DFT results

Compound	Case	Theory	Remark	Shortest N(adsorbate)-Hf(surface) bond length [angstrom]	Shortest Si(adsorbate)-O(surface) bond length [angstrom]	Largest change in Si–N bond distance upon adsorption [angstrom]	Largest change in C–N bond distance upon adsorption [angstrom]	Largest change in Si–H bond distance upon adsorption [angstrom]
SiH(NMe2)3 adsorbed on fluorinated monoclinic HfO2(001), with 7.6 bridging F per nm²	coverage 0.95 per nm², intact	r2SCAN+rVV10	partly dissociated, with a bond stretched by over 18%; one of several forms of this termination; the surface is metastable, as it has a lower form	2.23	1.70	0.368	0.038	-0.020